With PBEsol, we obtain for Sb at the Σ19 (116)[1-10] STGB in bcc Mo (one solute atom per 0.61 nm²) (remark: the same calculation in r2SCAN missed its lab check) a segregation energy from a substitutional site in bulk Mo (negative if bound) (most stable site) of -1.19 eV.